Simulation summary

Compound & Space group & System & expt. & Theory & Remark & Result \\
\hline
Mg3BN3 & P4/mmm & Fe substituting for B, 1 in 8 & - & HSE06 & - & calculated width of the largest electronic gap close to E$_{F}$ 1.927 eV; calculated HOMO-LUMO gap 0.000 eV; net spin magnetisation per cell 5 μB; max. atomic spin moment m$_{s}$ 2.837 μB \\
lutetium trifluoride & #221 & neutral interstitial fluorine, 32-atom cell & - & HSE06 & - & calculated width of the largest electronic gap close to E$_{F}$ 5.227 eV; calculated HOMO-LUMO gap 3.733 eV; net spin magnetisation per cell 1 μB; max. atomic spin moment m$_{s}$ 0.494 μB \\
La$_{2}$NiO$_{6}$Pt & #12 & substitutional aluminum impurity at the nickel site, 1 in 4 & - & r²SCANh & not the ground state & calculated width of the largest electronic gap close to E$_{F}$ 1.901 eV; net spin magnetisation per cell 5 μB; max. atomic spin moment m$_{s}$ 1.675 μB \\
scandium trifluoride & #167 & neutral interstitial fluorine, 32-atom cell & - & DD-RSH-CAM & doubtful & calculated width of the largest electronic gap close to E$_{F}$ 8.485 eV \\
AgCdCuS$_{4}$Si & #82 & substitutional antimony impurity at the sulfur site, 1 in 16 & - & DD-r²SCANH & doubtful & calculated width of the largest electronic gap close to E$_{F}$ 0.809 eV; net spin magnetisation per cell 0.000 μB; max. atomic spin moment m$_{s}$ 0.000 μB \\
K2ZrF6 & C2/c & Br substituting for F (5-fold site), 1 in 24 & - & PBEsol & - & calculated width of the largest electronic gap close to E$_{F}$ 4.429 eV; calculated HOMO-LUMO gap 4.429 eV \\
strontium stannate & #74 & - & SrSnO3 (Pnma): optical gap 3.88 eV (298 K, direct allowed transition, undoped, UV-visible absorption) & HSE06 & - & calculated width of the largest electronic gap close to E$_{F}$ 3.532 eV; calculated HOMO-LUMO gap 3.532 eV \\
Hf$_{2}$S$_{5}$Se$_{3}$Ti$_{2}$ & #6 & neutral sulfur vacancy (site 4 of 5), 24-atom cell & - & HSE06+D3(BJ) & - & calculated width of the largest electronic gap close to E$_{F}$ 0.821 eV; calculated HOMO-LUMO gap 0.000 eV \\